- BaP [P-62m]: r2SCAN+SOC valence spin splitting 0.00 meV, conduction spin splitting 0.00 meV
- Cs2H6Ni [Fm-3m]: hybrid DFT (HSE06) computed band gap 4.50 eV